Simulation summary

| compound | symmetry | system | method | remark | result |
|---|---|---|---|---|---|
| ordered Ge0.25Si0.75C | #115 | -1.5% strain applied along the [001] axis | PET-OMat-S (machine-learned potential) | - | ΔE vs. the undeformed cell 2.265 meV atom⁻¹; longitudinal stress in uniaxial tension (+) or compression (−) -4.386 GPa |
| ordered Cd0.4Zn0.6S0.6Se0.4 | #44 | (010) plane strained biaxially by +1% | DFT (r2SCAN) | - | longest S bond length in the first coordination shell 2.544 Å; (010) out-of-plane strain -0.825 % |
| TiCuAl2 | #99 | - | PET-OMat-S (machine-learned potential) | without LO-TO splitting | maximum zone-center phonon frequency (no LO-TO splitting) 318 cm^-1 |
| Hf2Au3Zn | #99 | - | OFR2 | - | ΔEf -0.41 eV atom⁻¹ |